First-principles data

CrGaSe3 [P2_1/m, #11]
functional: r2SCAN+rVV10
length of lattice vector a: 6.292 angstrom
cell parameter along the b axis: 3.727 angstrom
unit cell dimension c: 10.09 angstrom
theoretical density: 5.074 g/cm3
average nearest-neighbour interatomic distance: 2.421 angstrom
conventional unit cell angle β: 97.14 °

W2TiMoTe8 [P3m1, #156], Ta-on-W substitution (site 1 of 2), 1 in every 6 substituted
functional: r2SCAN+rVV10
length of lattice vector a: 3.600 angstrom
unit cell dimension c: 28.14 angstrom
average of the 6 shortest interatomic distances from the doping site: 2.772 angstrom
volumetric strain based on volume per atom: 0.291 %

CaMgIn [Pnma, #62]
functional: r2SCAN
length of lattice vector a: 7.778 angstrom
cell parameter along the b axis: 4.851 angstrom
unit cell dimension c: 8.753 angstrom

La2Pt4AgGa3 [P-4m2]
functional: PBEsol
remark: doubtful: the k-mesh, or the interpolation on it, may be too coarse
length of lattice vector a: 4.115 angstrom
unit cell dimension c: 11.37 angstrom

La3Ir4P4 [Immm, #71], Au-on-Ir substitution (4-fold site), 1 in every 12 substituted
functional: r2SCAN
length of lattice vector a: 4.138 angstrom
cell parameter along the b axis: 4.138 angstrom
unit cell dimension c: 24.36 angstrom
average of the 4 shortest interatomic distances from the doping site: 2.610 angstrom
volumetric strain based on volume per atom: 1.264 %

PdGeS [Pca2_1, #29]
functional: r2SCAN
length of lattice vector a: 5.907 angstrom
cell parameter along the b axis: 5.969 angstrom
unit cell dimension c: 5.873 angstrom
theoretical density: 6.772 g/cm3
average nearest-neighbour interatomic distance: 2.359 angstrom
average distance from S to its 4 nearest neighbors: 2.438 angstrom

Ni5Cu4 [I4/mmm, #139]
functional: PBEsol
length of lattice vector a: 7.443 angstrom
unit cell dimension c: 3.484 angstrom
theoretical density: 9.425 g/cm3
average nearest-neighbour interatomic distance: 2.463 angstrom
smallest interatomic separation: 2.462 angstrom

Ag7Cu [P4/mmm, #123]
functional: r2SCAN
length of lattice vector a: 2.894 angstrom
unit cell dimension c: 15.81 angstrom

ordered CuGaS0.5Te1.5 [C2, #5]
functional: r2SCAN
length of lattice vector a: 12.94 angstrom
cell parameter along the b axis: 5.869 angstrom
unit cell dimension c: 5.851 angstrom

Y2Pd6P3 [P31m], As substituting for P, 1 in 9
functional: r2SCAN
length of lattice vector a: 7.254 angstrom
unit cell dimension c: 4.148 angstrom
average of the 5 shortest interatomic distances from the doping site: 2.489 angstrom
volumetric strain based on volume per atom: 0.830 %

Y3O [R-3c, #167], Cl-on-O substitution, 1 in every 8 substituted
functional: r2SCAN
length of lattice vector a: 6.252 angstrom
unit cell dimension c: 17.05 angstrom
average of the 6 shortest interatomic distances from the doping site: 2.688 angstrom
volumetric strain based on volume per atom: 3.076 %

B2 PdCu [Pm-3m, #221], Hf-on-Pd substitution, 1 in every 16 substituted
functional: r2SCAN
length of lattice vector a: 2.991 angstrom
average of the 8 shortest interatomic distances from the doping site: 2.663 angstrom
volumetric strain based on volume per atom: 1.113 %